Computed values

DFT-HSE06 run on HgCd2S3 (space group Cmc21) finished: G_VRH = 18.34 GPa, Hill-averaged Young's modulus = 49.87 GPa, Poisson's ratio from the Hill-averaged bulk and shear moduli = 0.360, longitudinal wave speed cL in a polycrystal = 3.856 km s⁻¹, polycrystalline shear wave velocity = 1.806 km s⁻¹, θD^el = 205.2 K
DFT-PBEsol run on Pb2SnP2Se6 (space group P3) finished: G_VRH = 10.34 GPa, Hill-averaged Young's modulus = 28.42 GPa, max. Γ phonon freq. (computed cell) = 365.6 cm⁻¹, mixing energy relative to Sn3P2Se6 and Pb3P2Se6 in the P-3 structure = 3.466 meV/atom, Poisson's ratio from the Hill-averaged bulk and shear moduli = 0.374, longitudinal wave speed cL in a polycrystal = 2.957 km s⁻¹
DFT-PBEsol run on double perovskite NbCrSr2O6 (remark: not the ground state) finished: G_VRH = 106.0 GPa, Hill-averaged Young's modulus = 266.1 GPa, C11 = 350.6 GPa, C12 = 97.28 GPa, C44 = 94.01 GPa, maximum local spin moment = 2.592 μ_B
SevenNet-0 (machine-learned potential) run on AlAgTe2 (space group Pmn21) finished: G_VRH = 9.96 GPa, Hill-averaged Young's modulus = 27.48 GPa, Poisson's ratio from the Hill-averaged bulk and shear moduli = 0.379, longitudinal wave speed cL in a polycrystal = 3.172 km s⁻¹, polycrystalline shear wave velocity = 1.400 km s⁻¹, θD^el = 148.4 K
SevenNet-l3i5+D3(BJ) (machine-learned potential) run on Zn5MgSTe5 (space group Pm) finished: G_VRH = 17.47 GPa, Hill-averaged Young's modulus = 47.03 GPa, max. Γ phonon freq. (computed cell) = 319.1 cm⁻¹, Poisson's ratio from the Hill-averaged bulk and shear moduli = 0.346, longitudinal wave speed cL in a polycrystal = 3.792 km s⁻¹, polycrystalline shear wave velocity = 1.840 km s⁻¹
PET-OMat-S (machine-learned potential) run on TaNb2Ag6 (space group R-3m) finished: G_VRH = 49.70 GPa, Hill-averaged Young's modulus = 132.4 GPa, max. Γ phonon freq. (computed cell) = 193.7 cm⁻¹, mixing energy relative to NbAg2 and TaAg2 in the P6/mmm structure = -1.401 meV/atom, Poisson's ratio from the Hill-averaged bulk and shear moduli = 0.332, longitudinal wave speed cL in a polycrystal = 4.301 km s⁻¹
r²SCAN+D3(BJ) run on NbSe2H (space group R3m) finished: G_VRH = 34.73 GPa, Hill-averaged Young's modulus = 85.83 GPa, C11 = 205.5 GPa, C12 = 59.74 GPa, C13 = 10.97 GPa, C33 = 47.66 GPa
MACE-MPA-0 (machine-learned potential) run on Ga2Fe3Nb (space group P-3m1) finished: G_VRH = 63.69 GPa, Hill-averaged Young's modulus = 170.1 GPa, C11 = 309.7 GPa, C12 = 122.9 GPa, C13 = 91.93 GPa, C33 = 314.3 GPa
DFT-HSE06 run on GaAlInP2As (space group C2) finished: G_VRH = 43.48 GPa, Hill-averaged Young's modulus = 109.8 GPa, mixing energy relative to InAl2P2As and InGa2P2As in the Imm2 structure = 1.499 meV/atom, Poisson's ratio from the Hill-averaged bulk and shear moduli = 0.263, Vickers hardness (empirical model) = 6.565 GPa, longitudinal wave speed cL in a polycrystal = 5.666 km s⁻¹
SevenNet-l3i5 (machine-learned potential) run on Ba2SiSSe3 (space group P21/m) finished: G_VRH = 6.54 GPa, Hill-averaged Young's modulus = 17.43 GPa, Poisson's ratio from the Hill-averaged bulk and shear moduli = 0.333
SevenNet-l3i5 (machine-learned potential) run on Sc4Ba3O9 (space group R-3m) finished: G_VRH = 60.15 GPa, Hill-averaged Young's modulus = 154.3 GPa, C11 = 226.5 GPa, C12 = 76.56 GPa, C13 = 52.88 GPa, C33 = 246.9 GPa
PET-OMAD-S (machine-learned potential) run on BiMg2Ba2SbH2 (space group P21/m) finished: G_VRH = 21.99 GPa, Hill-averaged Young's modulus = 53.50 GPa, Poisson's ratio from the Hill-averaged bulk and shear moduli = 0.217, longitudinal wave speed cL in a polycrystal = 3.329 km s⁻¹, polycrystalline shear wave velocity = 2.002 km s⁻¹, θD^el = 226.0 K
PET-MAD-S 1.6 (machine-learned potential) run on Ge3SeTe2 (space group P3m1) finished: G_VRH = 22.98 GPa, Hill-averaged Young's modulus = 55.47 GPa, C11 = 83.97 GPa, C12 = 19.48 GPa, C13 = 21.90 GPa, C33 = 28.44 GPa
PET-MAD-S 1.6 (machine-learned potential) run on Ta5ZrC6 (space group Cmmm) finished: G_VRH = 147.9 GPa, Hill-averaged Young's modulus = 369.9 GPa, Poisson's ratio from the Hill-averaged bulk and shear moduli = 0.251, longitudinal wave speed cL in a polycrystal = 5.856 km s⁻¹, polycrystalline shear wave velocity = 3.378 km s⁻¹, θD^el = 496.1 K
SevenNet-l3i5 (machine-learned potential) run on Cu2Al2SSe3 (space group C2) finished: G_VRH = 26.22 GPa, Hill-averaged Young's modulus = 69.72 GPa, Poisson's ratio from the Hill-averaged bulk and shear moduli = 0.330
SevenNet-l3i5 (machine-learned potential) run on Mo2BaF8 (space group Immm) (remark: not the ground state) finished: G_VRH = 18.27 GPa, Hill-averaged Young's modulus = 47.67 GPa, Poisson's ratio from the Hill-averaged bulk and shear moduli = 0.305, longitudinal wave speed cL in a polycrystal = 3.799 km s⁻¹, polycrystalline shear wave velocity = 2.014 km s⁻¹, θD^el = 265.2 K